formula; space group; system; functional; remark; result
SrCu; P63/mmc; -; r2SCAN+rVV10; -; formation enthalpy -0.1 eV/atom
NdNiAs; P63/mmc; compare: mixture; LDA; 4f levels left out; "V0 (LDA) 18.51 A^3/atom; formation energy in the local density approximation -1.084 eV/atom"
LiNiGa2; Fm-3m; -; PBE; -; "crystal density 6.56 g/cm³; E_hull (compound itself excluded from the hull) -8 meV per atom; cohesive energy of the solid 3.28 eV/atom; N(EF) 0.26 per eV per atom"
ZrSn2S6; C2/m; -; r²SCAN; -; magnetization M 0.0 μB per atom